Computed values

r2SCAN+rVV10 gives a Hf atom (in C3H9HfNO; bonded to O and N, and to 2 O of the surface) of the adsorbed product of the step (O)2Hf(NEtMe)2* + H2O → (O)2Hf(NEtMe)(OH)* + HNEtMe (earlier: Hf(NEtMe)4 binds at O-H and loses NEtMe as HNEtMe, then the grafted group loses NEtMe as HNEtMe to another O-H) on amorphous SiO2 with 4.1 OH per nm² (coverage 0.69 per nm²) (remark: one small patch, and a learned potential made the glass; the surface is metastable, as it has a lower form; the product may have lower forms) a length of the Hf–O bond of 1.92 angstrom, a length of the Hf–N bond of 2.00 angstrom, a closest Hf–O contact distance to the surface of 1.98 angstrom, a Hf-O bond length to surface (max) of 2.00 angstrom and a height relative to the topmost heavy atom of the surface before adsorption of 0.1 angstrom. r2SCAN+rVV10 gives a Hf atom (in Br2HHfO; bonded to O and 2 Br, and to 3 O of the surface) of the adsorbed product of the step O-HfBr3* + H2O → O-HfBr2(OH)* + HBr (earlier: HfBr4 binds at O-H and loses Br as HBr) on surface-hydroxylated m-HfO2(-111) (2.3 OH_t and 2.3 OH_br per nm²) (adsorbed at a surface density of 0.76 × 10¹⁴ per cm²) (remark: the product may have lower forms) a length of the Hf–O bond of 1.91 angstrom, a distance from Hf to its nearest bonded Br neighbour of 2.74 angstrom, a largest bonded Hf–Br distance of 2.90 angstrom, a closest Hf–O contact distance to the surface of 2.00 angstrom, a Hf-O bond length to surface (max) of 2.16 angstrom and a height relative to the topmost heavy atom of the surface before adsorption of 0.6 angstrom.